First-principles data

Hole carriers in tetragonal Ga$_{2}$GeSe (#122) was studied in HSE06 with spin–orbit coupling, where its Seebeck coefficient at 900 K and a carrier concentration of 1e+18 cm⁻³ equals 698 μV/K, its Seebeck coefficient at 900 K and a carrier concentration of 1e+19 cm⁻³ equals 503 μV/K, its Seebeck coefficient at 900 K and a carrier concentration of 1e+20 cm⁻³ equals 309 μV/K and its Seebeck coefficient at 900 K and a carrier concentration of 1e+21 cm⁻³ equals 137 μV/K.
Within HSE06 with spin–orbit coupling, hole carriers in rhombohedral Sr$_{2}$O(CN$_{2}$) (#166) is found to have a Seebeck coefficient at 900 K and a carrier concentration of 1e+18 cm⁻³ of 816 μV/K, a Seebeck coefficient at 900 K and a carrier concentration of 1e+19 cm⁻³ of 617 μV/K, a Seebeck coefficient at 900 K and a carrier concentration of 1e+20 cm⁻³ of 420 μV/K and a Seebeck coefficient at 900 K and a carrier concentration of 1e+21 cm⁻³ of 228 μV/K.
Within r²SCAN with spin–orbit coupling, hole carriers in triclinic magnesium hexafluoroantimonate (#2) (remark: The holes are so heavy that they may hop rather than move in bands, which the calculation assumes) is found to have a Seebeck coefficient at 900 K and a carrier concentration of 1e+18 cm⁻³ of 924 μV/K, a Seebeck coefficient at 900 K and a carrier concentration of 1e+19 cm⁻³ of 725 μV/K, a Seebeck coefficient at 900 K and a carrier concentration of 1e+20 cm⁻³ of 527 μV/K and a Seebeck coefficient at 900 K and a carrier concentration of 1e+21 cm⁻³ of 329 μV/K.
Within r²SCAN with spin–orbit coupling, holes in Sr(H2PO2)2 (C2/c) is found to have a Seebeck coefficient at 900 K and a carrier concentration of 1e+18 cm⁻³ of 823 μV/K, a Seebeck coefficient at 900 K and a carrier concentration of 1e+19 cm⁻³ of 625 μV/K, a Seebeck coefficient at 900 K and a carrier concentration of 1e+20 cm⁻³ of 427 μV/K and a Seebeck coefficient at 900 K and a carrier concentration of 1e+21 cm⁻³ of 229 μV/K.
Holes in HfNBr (Pmmn) was studied in r²SCAN with spin–orbit coupling, where its Seebeck coefficient at 900 K and a carrier concentration of 1e+18 cm⁻³ equals 612 μV/K, its Seebeck coefficient at 900 K and a carrier concentration of 1e+19 cm⁻³ equals 414 μV/K, its Seebeck coefficient at 900 K and a carrier concentration of 1e+20 cm⁻³ equals 217 μV/K and its Seebeck coefficient at 900 K and a carrier concentration of 1e+21 cm⁻³ equals 75 μV/K.
Hole carriers in orthorhombic Ba$_{2}$MgAsP (#36) was studied in HSE06 with spin–orbit coupling, where its Seebeck coefficient at 900 K and a carrier concentration of 1e+18 cm⁻³ equals 686 μV/K, its Seebeck coefficient at 900 K and a carrier concentration of 1e+19 cm⁻³ equals 488 μV/K, its Seebeck coefficient at 900 K and a carrier concentration of 1e+20 cm⁻³ equals 297 μV/K and its Seebeck coefficient at 900 K and a carrier concentration of 1e+21 cm⁻³ equals 130 μV/K.
Free carriers (electrons) in monoclinic Cu$_{3}$TaTeSe$_{2}$S (#8) was studied in r²SCAN with spin–orbit coupling, where its Seebeck coefficient at 900 K and a carrier concentration of 1e+18 cm⁻³ equals -741 μV/K, its Seebeck coefficient at 900 K and a carrier concentration of 1e+19 cm⁻³ equals -544 μV/K, its Seebeck coefficient at 900 K and a carrier concentration of 1e+20 cm⁻³ equals -346 μV/K and its Seebeck coefficient at 900 K and a carrier concentration of 1e+21 cm⁻³ equals -150 μV/K.
Electrons in Ag2CuTaTe4 (P-42m) was studied in HSE06 with spin–orbit coupling, where its Seebeck coefficient at 900 K and a carrier concentration of 1e+18 cm⁻³ equals -732 μV/K, its Seebeck coefficient at 900 K and a carrier concentration of 1e+19 cm⁻³ equals -534 μV/K, its Seebeck coefficient at 900 K and a carrier concentration of 1e+20 cm⁻³ equals -338 μV/K and its Seebeck coefficient at 900 K and a carrier concentration of 1e+21 cm⁻³ equals -150 μV/K.
Hole carriers in tetragonal Y$_{2}$MgGe$_{2}$ (#127) was studied in r²SCAN with spin–orbit coupling (remark: The undoped crystal's own electrons and holes change the coefficient by 10 μV/K or more up to 10²¹ per cm³ at 300 K, up to 10²¹ at 600 K and up to 10²¹ at 900 K, and the second set's often at heavier doping and lower temperature too. Those values hang on the overlap, and on giving electrons and holes the same relaxation time. r2SCAN can close a real gap. HSE06 gives these bands no gap), where its Seebeck coefficient at 900 K and a carrier concentration of 1e+18 cm⁻³ equals 7 μV/K, its Seebeck coefficient at 900 K and a carrier concentration of 1e+19 cm⁻³ equals 7 μV/K, its Seebeck coefficient at 900 K and a carrier concentration of 1e+20 cm⁻³ equals 7 μV/K and its Seebeck coefficient at 900 K and a carrier concentration of 1e+21 cm⁻³ equals 7 μV/K.
Within r²SCAN with spin–orbit coupling, free carriers (electrons) in cubic Ba$_{3}$SrO$_{4}$ (#221) is found to have a Seebeck coefficient at 900 K and a carrier concentration of 1e+18 cm⁻³ of -660 μV/K, a Seebeck coefficient at 900 K and a carrier concentration of 1e+19 cm⁻³ of -462 μV/K, a Seebeck coefficient at 900 K and a carrier concentration of 1e+20 cm⁻³ of -268 μV/K and a Seebeck coefficient at 900 K and a carrier concentration of 1e+21 cm⁻³ of -101 μV/K.
Within HSE06 with spin–orbit coupling, electrons in Ga2P3O9F3 (P63/m) is found to have a Seebeck coefficient at 900 K and a carrier concentration of 1e+18 cm⁻³ of -558 μV/K, a Seebeck coefficient at 900 K and a carrier concentration of 1e+19 cm⁻³ of -361 μV/K and a Seebeck coefficient at 900 K and a carrier concentration of 1e+20 cm⁻³ of -175 μV/K.
Within r²SCAN with spin–orbit coupling, free carriers (electrons) in tetragonal rubidium tetraperoxotantalate (#121) is found to have a Seebeck coefficient at 900 K and a carrier concentration of 1e+18 cm⁻³ of -761 μV/K, a Seebeck coefficient at 900 K and a carrier concentration of 1e+19 cm⁻³ of -563 μV/K, a Seebeck coefficient at 900 K and a carrier concentration of 1e+20 cm⁻³ of -366 μV/K and a Seebeck coefficient at 900 K and a carrier concentration of 1e+21 cm⁻³ of -176 μV/K.